DFT results

body-centered cubic V(110) surface, film thickness 6.3 Å by PET-OMAD-S (machine-learned potential) → surface formation energy 2.49 J/m2; vs lab value: V (bcc, Im-3m): mean surface energy = 2.5 J/m²
Zr3Al [Pm-3m], (111) surface, 5.1 Å film by BLYP (remark: doubtful: it includes the strain energy of another functional's geometry) → surface formation energy 1.38 J/m2
anatase TiO2(110) surface [I4_1/amd, tetragonal], film thickness 6.7 Å by r²SCAN (remark: doubtful: it includes the strain energy of another functional's geometry) → surface formation energy 1.54 J/m2; vs lab value: TiO2 (anatase, I41/amd): mean surface energy = 0.74 J/m² (anhydrous surface)
GeSb2Se2Te2 [R-3m], (10-11) surface, 7.1 Å film by r2SCAN+rVV10 (remark: doubtful: it includes the strain energy of another functional's geometry) → surface formation energy 0.31 J/m2